Calculated properties

* AlN (space group F-43m), +2% biaxial strain in the (111) plane: GGA-PBE hole mass (harmonic mean over directions) 0.631 m_e, energy relative to the unstrained cell 12.10 meV/atom, mean in-plane stress, positive in tension 8.832 GPa
* cubic CsRbCd2F6 (space group No. 225): RPBE (remark: doubtful) hole mass (harmonic mean over directions) 1.010 m_e
* monoclinic Al2Ga6Te3Se3S2 (space group No. 6): PBE+D3(BJ) hole mass (harmonic mean over directions) 0.264 m_e
* rhombohedral InGaSSe (space group No. 160): PBEsol+D3(BJ) hole mass (harmonic mean over directions) 0.226 m_e
* trigonal Sc2S2Se (space group No. 164): PBE+D3(BJ) (remark: doubtful) hole mass (harmonic mean over directions) 1.169 m_e
* β-K2SO4-type Ba2SiO4, under 6 GPa: GGA-PBEsol hole mass (harmonic mean over directions) 1.736 m_e
* rhombohedral SnZnS2 (space group No. 160): optB86b-vdW hole mass (harmonic mean over directions) 0.649 m_e
* ScGeBi3S7 (space group P3m1): r2SCAN+rVV10 hole mass (harmonic mean over directions) 1.520 m_e